First-principles data

## monoclinic Cu3TaSeS2Te in Cm, monoclinic
PET-OMat-S (machine-learned potential) results
heat of formation: -0.52 eV per atom

## hexagonal RbPdH3 in P63/mmc, hexagonal
r2SCAN results
V/N: 16.2 Å³/atom